RaAl2Te4 (I422), Y incorporated on the Ra sublattice, sublattice concentration 1/4
functional: r2SCAN
remark: doubtful
M_tot per cell: 0.500 μ_B
maximum atom-resolved spin moment: 0.197 μ_B